Computed values

Crystal	Space group	Case	Theory	Result
Hf$_{2}$Ti$_{3}$Cr$_{2}$N$_{7}$	R3m, No. 160	-	PBEsol	cell parameter a 3.044 Å; unit-cell parameter c 50.51 Å
Sr2Zn4InAl3	C222	Li substituting for Zn (site 2 of 3), 1 in 12	r²SCAN	cell parameter a 6.207 Å; unit-cell parameter b 6.228 Å; unit-cell parameter c 11.17 Å; mean dopant-site bond length (CN = 4) 2.672 Å; volumetric strain based on volume per atom 0.869 %
WFeBa$_{2}$O$_{6}$ double perovskite	Fm$\bar{3}$m, No. 225	Au on the Fe site, 1/4 substitution	r²SCAN	cell parameter a 8.196 Å; mean dopant-site bond length (CN = 6) 2.249 Å; volumetric strain based on volume per atom 3.873 %
Ga$_{3}$AsSb$_{2}$	Pmm2, No. 25	-	r²SCAN	cell parameter a 4.234 Å; unit-cell parameter b 12.70 Å; unit-cell parameter c 5.961 Å